DFT results

When La2Cu2Sn (P4/mbm) is calculated with r2SCAN meta-GGA, the net spin moment is 0.00 μB per atom.

We ran HSE06 hybrid DFT on MgV4O8 (Imm2) and found that its cell volume per atom is 11.2 A^3/atom.

When the (331) surface of Pd3S4 (Fd-3m) is calculated with RPBE, the γ$_{surf}$ is 0.39 J m⁻².

We ran r2SCAN meta-GGA on ordered Mg$_{0.75}$Hg$_{0.25}$O (Pm$\bar{3}$m) (remark: the crystal is unstable) and found that its O$_2$ release energy is -2.76 eV per molecule.